Ba<sub>3</sub>Lu<sub>2</sub>O<sub>6</sub> (#139), (001) surface plane, terminated by O over Ba, from the bulk band edges by hybrid DFT (HSE06) => electron affinity χ 1.30 eV
ZrSiO<sub>4</sub> (#141), complex of substitutional Y on the Zr site and substitutional Y on the Zr site by hybrid DFT (HSE06) => M<sub>tot</sub> (q = -1) 1 μ_B, M<sub>tot</sub> (q = -2) 0 μ_B
Ba<sub>2</sub>MgB<sub>6</sub>O<sub>12</sub> (#148), O-site vacancy, site (0.05, 0.22, 0.41), multiplicity 18, Wyckoff letter f by r²SCAN with HSE06 band edges => (0/+2) CTL above the VBM 3.05 eV, (0/+2) CTL below the CBM 4.15 eV, acceptor ionization energy (-1/0) 5.82 eV, (-1/0) CTL below the CBM 1.38 eV, (-2/-1) CTL above the VBM 6.46 eV, (-2/-1) CTL below the CBM 0.73 eV
LaTi2Ir2 (I4/mmm), (101) surface, ending in La over Ti and, on the other side, ending in Ti over Ir by DFT (r2SCAN) => surface energy averaged over both terminations 1.80 J m⁻², azimuthally averaged mean surface stress (tensile > 0) 1.9 N/m
Cu<sub>2</sub>CdGeSe<sub>2</sub>S<sub>2</sub> (#5), (101) surface plane, terminated by CuS over CdGeSe<sub>2</sub>, from the bulk band edges by hybrid DFT (HSE06) => electron affinity χ 4.61 eV
Pr2(HPO3)3·H2O (P21/c), S on O's site, site 4e at 0.19 0.67 0.64 by r²SCAN with HSE06 band edges (remark: further charges may be stable) => zero-phonon line for electron capture in charge state +2 6.11 eV, reorganization energy for electron capture by the q = +2 defect 2.99 eV, emission peak energy for radiative electron capture in charge state +2 3.12 eV, emission linewidth at room temperature for electron capture by the +2 charge state 1.11 eV
La<sub>2</sub>OSeF<sub>2</sub> (#166), (10-14) surface plane, terminated by F over La, from the bulk band edges by hybrid DFT (HSE06) => ionization energy 5.59 eV
BiInO<sub>3</sub> (#33), (010) surface plane, terminated by O over O and O by DFT (r2SCAN) => energy of occupied surface states above the valence band maximum 0.28 eV, offset of the empty surface band minimum below the bulk CBM 0.20 eV, half the trace of the surface stress tensor (tensile positive) 0.8 N/m
Sc3PN (Cmcm), (100) surface, ending in Sc3PN over Sc3PN by DFT (r2SCAN) => half the trace of the surface stress tensor (tensile positive) 0.8 N/m
GdAu (#63), (110) surface plane, terminated by Au over Gd by DFT (r2SCAN) => E<sub>surf</sub> 1.13 J m⁻²
La<sub>5</sub>O<sub>2</sub>NS<sub>4</sub> (#12), (201) surface plane, terminated by S over N, from the bulk band edges by hybrid DFT (HSE06) => electron affinity χ 2.86 eV
La<sub>3</sub>ZnGaSe<sub>7</sub> (#173), La on the Ga site by r²SCAN+rVV10 with HSE06 band edges => (-2/0) CTL above the VBM 1.83 eV, (-2/0) CTL below the CBM 0.62 eV
Na<sub>2</sub>Mg<sub>2</sub>FeH<sub>8</sub> (#55), (100) surface plane, terminated by 2 H over H by DFT (r2SCAN) => energy of occupied surface states above the valence band maximum 0.50 eV, half the trace of the surface stress tensor (tensile positive) 0.1 N/m
KErO<sub>2</sub> (#166), K-site vacancy, growth conditions giving the lowest defect formation energy by r²SCAN with HSE06 band edges (remark: further charges may be stable) => formation energy (E<sub>F</sub> = E<sub>g</sub>/2) -0.24 eV
ordered CuAlTe<sub>1.5</sub>Se<sub>0.5</sub> (#5), H in an interstitial position by r²SCAN+rVV10 with HSE06 band edges => zero-phonon line for electron capture in charge state +1 1.30 eV, reorganization energy for electron capture by the q = +1 defect 1.28 eV
CuSeO<sub>3</sub> (#2), (010) surface plane, terminated by O over O and Cu by DFT (r2SCAN) => half the trace of the surface stress tensor (tensile positive) 0.0 N/m